Crystal & Symmetry & System & Theory & Result \\
\hline
Mo8 Nb1 Si6 V1 & No. 5 & - & HSE & DOS near EF (about ±0.4 eV) 0.478 states/eV per atom \\
Hg3 Se4 Sn1 & No. 121 & gold-for-mercury substitution (Au_{Hg}) (site 2 of 2), 1 in 12 & HSE & substitutional energy 0.7 eV \\